gaseous GaF3(NMe3); PBE0-D3(BJ); molecular dipole moment: 6.69 D; highest occupied molecular orbital (HOMO) energy: -9.33 eV; calculated E$_{LUMO}$ − E$_{HOMO}$: 8.72 eV; ZPE: 342.2 kJ mol⁻¹; S° at T = 298 K: 417 J/(mol K); harmonic IR peak position of the most intense band: 683 1/cm
gaseous Ir(SiH3)(CO)4, name: tetracarbonyl(silyl)iridium; ωB97M-V without VV10//ωB97X-D3(BJ); dipole moment μ: 1.40 D